| compound | space group | method | remark | result |
|---|---|---|---|---|
| Ba2HfPdO6 | Fm-3m | GGA-PBEsol | doubtful | one-third of the trace of the high-frequency dielectric tensor 6.944; lattice thermal conductivity (κ<sub>xx</sub> + κ<sub>yy</sub> + κ<sub>zz</sub>)/3 at 300 K 7.611 W/m·K; isotopically pure lattice thermal conductivity κ<sub>pure</sub> at 300 K, averaged over x, y and z 7.666 W/m·K; n<sub>avg</sub> (long-wavelength limit, mean over directions) 2.635 |
| AuAgSr<sub>2</sub>O<sub>4</sub> | C2/m | r2SCAN+D4 | doubtful | one-third of the trace of the high-frequency dielectric tensor 8.274; n<sub>avg</sub> (long-wavelength limit, mean over directions) 2.877 |
| InB4PSb4 | I-4 | EV93 | - | one-third of the trace of the high-frequency dielectric tensor 14.43; n<sub>avg</sub> (long-wavelength limit, mean over directions) 3.799 |
| Cs2OsO2Br4 | C2/m | r²SCAN | - | one-third of the trace of the high-frequency dielectric tensor 2.984; n<sub>avg</sub> (long-wavelength limit, mean over directions) 1.728 |